Calculated properties

HSE06 hybrid DFT predicts that MgSc2O4 (Cmce) has a theoretical least direct gap of 5.25 eV, a density of 3.67 g/cm³ and an energy above competing phases of 244 meV/atom.
r2SCAN meta-GGA gives ZrNb2AlC2 (P63/mmc) a resistivity at 300 K of 18.8 μΩ cm.
r2SCAN meta-GGA gives Co13Ni16 (I-43m) a bulk modulus of 215 GPa.
HSE06+D3 gives SmMg2H7 (P41212) a density of 4.02 g/cm³ and an energy above competing phases of 6 meV/atom.
r2SCAN meta-GGA gives RhSi (011) (Pnma) a work function of 4.74 eV.
DFT (PBEsol) predicts that Ca2Au3Ga2 (111) (Cmcm) has a work function of 3.41 eV.
strained cells' stresses (r2SCAN) gives CuAl5S8 thiospinel a longitudinal modulus, as AMSET was given it of 165 GPa.
PBE0 gives SmTmO3 (Pnma) (remark: without LO-TO splitting) a highest zone-center phonon frequency of 652 cm⁻¹.
r2SCAN+rVV10 gives BaSiN2 (Cmce) a net magnetic moment of 0.00 μB per atom.
rev-vdW-DF2 gives Ba3ZnGa (Amm2) a net magnetic moment of 0.00 μB per atom.
HSE06 hybrid DFT gives BaCdAsF (P4/nmm) a lattice thermal conductivity along a at 300 K by the Boltzmann equation in HSE06 of 3.25 W/(m K), a lattice thermal conductivity along b at 300 K by the Boltzmann equation in HSE06 of 3.25 W/(m K), a lattice thermal conductivity along c at 300 K by the Boltzmann equation in HSE06 of 1.99 W/(m K), a free path beyond which half of the heat is carried at 300 K by the Boltzmann equation in HSE06 of 30.3 nm, a mean lattice thermal conductivity with one isotope of each element at 300 K by the Boltzmann equation in HSE06 of 2.84 W/(m K) and a share of the heat-carrying phonons' scattering that is by four-phonon collisions at 300 K by the Boltzmann equation in HSE06 of 7.5 %.
G0W0@r2SCAN (with r2SCAN's spin-orbit coupling added) predicts that wurtzite-derived Zn3WN4 has a theoretical least direct gap by G0W0 with spin-orbit coupling of 4.01 eV and a theoretical excess of the least direct gap over the band gap by G0W0 with spin-orbit coupling of 0.24 eV.
Experiment gives Ba(La0.5Ta0.5)O3 (alloy) a static permittivity of 37 (ceramic, microwave). r2SCAN0 predicts that Ba2LaTaO6 (C2/m) has a static dielectric constant of 35.2.
r2SCAN meta-GGA gives NbVCo (Amm2) a largest atomic moment of 1.48 μB, a magnetisation of 0.00 T, a size of the spin polarisation at Fermi level of 0.00 % and a lead of parallel spins over the best other order of -10 meV per magnetic atom.
AMSET without the carriers' screening of phonons (r2SCAN's bands fitted to HSE06's, with spin-orbit coupling) gives CuHg2AlS4 (I-4) a mobility of electrons at 600 K by AMSET of 77 cm²/(V s), a peak power factor with electrons at 600 K by AMSET of 3.4 μW/(cm K²), a Seebeck coefficient with 10¹⁹ electrons per cm³ at 600 K by AMSET of -175 μV/K, a peak figure of merit with electrons at 600 K for an assumed lattice of 0.17, a mobility of electrons at 600 K by AMSET along the second-best axis of 80 cm²/(V s) and a rate at which polar phonons scatter electrons in the pure crystal at 600 K of 116.1 per ps.
r2SCAN+rVV10 predicts that RaAg2GeS4 (I222) has a formation energy of -0.91 eV per atom.
Boltzmann equation in r2SCAN+U gives ZnMoO4 (P2/c) a share of the lattice thermal conductivity that is tunnelling between modes at 300 K by the Boltzmann equation in r2SCAN+U of 11.42 %, a ratio of the lattice thermal conductivity in r2SCAN+U at 300 K in the best direction to that in the worst of 2.91, a lattice thermal conductivity in r2SCAN+U at 300 K in the worst direction of 1.97 W/(m K), a mean width of the phonons, as a share of their frequency, in r2SCAN+U at 300 K of 3.0 % and a mean lattice thermal conductivity at 300 K by the Boltzmann equation in r2SCAN+U of 3.80 W/(m K).
phonons alone in r2SCAN, at 300 K predicts that LaMg6In6 (Immm) has a mean free path of electrons at 300 K in r2SCAN, with any correction for spin-orbit coupling of 9.1 nm and a phonon-limited resistivity at 300 K in r2SCAN, with any correction for spin-orbit coupling of 24.23 μΩ cm.
r2SCAN meta-GGA gives Li2BaGeTe4 (I-42m) a theoretical band gap of 0.55 eV.
r2SCAN meta-GGA gives AgCuZnSnTe4 (I-4) a shear modulus of 19 GPa and a Young's modulus of 51 GPa.
r2SCAN meta-GGA predicts that Li3YIn4 (Fmm2) has a density of 5.29 g/cm³, an energy above competing phases of 34 meV/atom, a cohesive energy of 2.73 eV/atom and a states at Fermi level of 0.35 per eV per atom.
TASK predicts that wurtz-kesterite Cu2ZnSiS4 has a theoretical excess of the least direct gap over the band gap in TASK of 0.08 eV.
r2SCAN meta-GGA predicts that CaRh2Si2 (I4/mmm) has a bulk modulus of 131 GPa.
r2SCAN meta-GGA gives Na6SrBr8 (Fm-3m) a lattice thermal conductivity in its best direction at 300 K by the Boltzmann equation in r2SCAN of 0.97 W/(m K).
r2SCAN meta-GGA gives Ta4Ni2C (Fd-3m) a shear modulus of 114 GPa and a Young's modulus of 297 GPa.
r2SCAN+U gives the (11-23) surface of TiVO3 (R3c) a surface energy of 1.57 J/m².
r2SCAN meta-GGA gives MnFe2B4 (Immm) a density of 6.28 g/cm³, an energy above competing phases of 29 meV/atom, a cohesive energy of 5.59 eV/atom and a states at Fermi level of 0.25 per eV per atom.
r2SCAN meta-GGA gives CdAl4As4S (010) (Cm) a surface energy of 0.76 J/m².
TASK predicts that Ag2WSe4 (I-42m) has a theoretical excess of the least direct gap over the band gap in TASK of 0.25 eV.
r2SCAN+rVV10 gives chalcopyrite LiAlTe2 a lattice thermal conductivity in its best direction at 300 K by the Boltzmann equation in r2SCAN of 7.60 W/(m K).
r2SCAN, harmonic gives Zr3RhO (Cmcm) a lowest optical phonon at Γ (negative if imaginary) by r2SCAN of 92 cm⁻¹, a highest phonon at Γ without the LO shift by r2SCAN of 405 cm⁻¹, a lowest phonon among the waves that double the cell (negative if imaginary) by r2SCAN of -30 cm⁻¹, a most imaginary phonon (negative, or 0 if there is none) by r2SCAN of -30 cm⁻¹ and a top of the phonon spectrum by r2SCAN of 405 cm⁻¹.
QSGW with the vertex predicts that Cd2SnSiP4 (I-4) has a band gap by QSGW with the vertex of 1.96 eV and a least direct gap by QSGW with the vertex of 1.96 eV.